Within r2SCAN + a Boltzmann size-effect model, Cu2CaGe2 in I4/mmm (orientation-averaged, single crystal, diffuse surface scattering (p = 0)) (remark: not checked against measurements; its bulk resistivity comes from a calculation that missed its lab check) is found to have a thin-film resistivity at 295 K and 5 nm thickness of 22.3 micro-ohm cm, a thin-film resistivity at 295 K and 10 nm thickness of 16.5 micro-ohm cm, a thin-film resistivity at 295 K and 20 nm thickness of 13.3 micro-ohm cm and a thin-film resistivity at 295 K and 50 nm thickness of 11.4 micro-ohm cm.

N on O's site next to N on O's site in α-Al2O3 in R-3c (in its lowest form at each charge) was studied in hybrid DFT (HSE06) (remark: not checked against measurements), where its algebraically smallest eigenvalue of P_ij, the elastic dipole tensor, in the 0 charge state (positive if the crystal expands) equals -3.1 eV, its second-largest principal component of the elastic dipole tensor for charge state 0 (positive if the defect expands the lattice) equals 9.7 eV and its largest principal value of the elastic dipole tensor in charge state 0 (positive for lattice expansion) equals 12.5 eV.